First-principles data

## transition state of the gas-phase protolysis TaCp(CO)4 + HBr → TaBr(CO)4 + CpH, singlet path
ωB97X-D3(BJ) results
interatomic distance R(H-C) of the incipient bond: 1.22 angstrom
Mayer bond order of the forming H-C bond: 0.61

## low-cristobalite SiO2(101) with 4.9 single silanol groups per square nanometre, reaction O-Cu(acac)* + HCOOH → O-Cu(O2CH)* + Hacac (co-reactant's ligand exchange; following O-H* + Cu(acac)2 → O-Cu(acac)* + Hacac; the grafted Cu is bonded to one O of the surface), 1.63 nm² cell
rev-vdW-DF2//r2SCAN+rVV10 results
remark: not checked against measurements
adsorption energy before reaction (negative if bound): -0.88 eV
energy of the separated products relative to the separated reactants: 0.94 eV
reaction energy ΔE, separated reactants → separated products, at the most favorable site found: 0.57 eV
energy change from separated reactants to products still adsorbed on the surface: 0.06 eV
desorption energy of the volatile product: 0.88 eV

## hydroxylated wurtzite ZnO(0001), with 5.6 bridging OH per nm², ordered monolayer of the aminosilane C14H16F17NSi (O-H* + R-SiMe2(NMe2) → O-SiMe2R* + HNMe2, R = 1H,1H,2H,2H-perfluorodecyl), 2.22 molecules per nm², 2 per cell
rev-vdW-DF2 results
remark: this kind of calculation missed its lab check; the polar slab has an unscreened field
monolayer thickness (top atom of the uncoated surface to top atom of the molecules, excluding H): 11.1 angstrom

## Al3Ti (space group I4/mmm), freestanding [110]-oriented nanowire, 1.33 nm in diameter,, D022 structure, 48 atoms per repeat, as Al36Ti12
r²SCAN results
remark: magnetic here, unlike the bulk, perhaps spuriously
Fermi-level DOS per atom: 0.517 states/(eV atom)

## AlN(10-10), with one OH on each top Al and one H on each top N, band of the rock of CH3 bonded to Si (mixed with the bend of OH bonded to Al; the higher in wavenumber of 2 such; 4 modes per cell) at the reacting site after the step O-H* + SiMe3(NMe2) → O-SiMe3* + HNMe2, 0.9 nm² cell
r2SCAN+rVV10 results
remark: not checked against measurements; the product may have lower forms
infrared band strength per cell for out-of-plane polarisation: 37 km/mol

## Sn at the Ru/TiN coincidence phase boundary, (0001) plane of Ru against the Ti-terminated (111) plane of TiN, one solute atom per 1.01 nm², matched at 16:13 surface cells, rotated by 13.9°, TiN strained by 0.3% and 0.3%
RPBE results
remark: not checked against measurements; an idealized interface, with no sites tried inside the TiN
E_seg at the most favorable segregation site, relative to a substitutional site in bulk Ru (negative if bound): -0.74 eV

## *BI3 → *BI2 + *I over Mo(321)
r2SCAN+rVV10//rev-vdW-DF2 results
remark: the same calculation in rev-vdW-DF2 missed its lab check; an adsorbate has partly split; the saddle is mainly another motion than the bond's breaking; a reactant or product has no intact minimum; further bonds break past the saddle
forward activation barrier from the adsorbed reactant: 0.23 eV

## Langmuir–Hinshelwood step NiCl2* + Si* → NiCl* + SiCl* on Si-precovered (15.6 Si per nm²), Si-terminated NiSi2(111), 1.15 nm² cell
harmonic transition-state theory on r2SCAN+rVV10//rev-vdW-DF2 results
remark: the same calculation in rev-vdW-DF2 missed its lab check on clean surfaces' barriers; an adsorbed state may be short-lived; the surface itself rearranges; a lower path, on which other bonds change too, may exist; the path may rise further; only an estimate, as no saddle converged
log10 of the reverse rate constant in s⁻¹ at 300 °C, per site at unit coverages: 3.7

## B1 MgO, Ag atom occupying a Mg lattice site (Ag_Mg), charge +2, spin 1/2, about D4h symmetry, nucleus: Ag with 6 O at 2.02 to 2.17 Å, part of the defect and with the most spin
PBEsol on HSE06 geometries results
remark: transition-metal guests' couplings missed their lab check; the orbital term is left out, and may be large
b(¹⁰⁷Ag) (A∥ = a + 2b): -21.5 MHz

## monoclinic HfO2 (space group P2_1/c), Nb-Mg pair (Nb_Hf–Mg_Hf), charge 0, spin 1/2, about C1 symmetry, nucleus: O with 3 Hf at 2.05 to 2.19 Å, 2.63 Å from the atom with the most spin
r2SCAN on HSE06 geometries results
remark: this charge is never the stable one
integrated spin magnetization in the atom's Voronoi volume: 0.081 electrons

## elementary step SiH2I2* → SiHI2* + H* on the Co/Si-terminated CoSi(100) surface precovered by 0.6 iPr-dad nm⁻², 1.56 nm² cell, iPr-dad: 1,4-diisopropyl-1,4-diazabutadiene
harmonic transition-state theory on optB88-vdW//rev-vdW-DF2 results
remark: the same calculation in rev-vdW-DF2 missed its lab check on clean surfaces' barriers; an adsorbed state may be short-lived
log10 of the reverse rate constant in s⁻¹ at 300 °C, per site at unit coverages: 7.4

## pristine Ni(111), ordered monolayer of the alkyne C14H26 (R-C≡CH → RCC* + ½ H2, R = dodecyl), 4.81 molecules per nm², 1 per cell
rev-vdW-DF2 results
remark: not checked against measurements
SAM formation energy per molecule vs the unfunctionalized surface and gas-phase precursor (negative if exothermic): -2.77 eV
ΔE_rxn per unit area (vs uncoated surface + gas, negative if exothermic): -13.3 eV/nm²
bare-substrate work function: 5.36 eV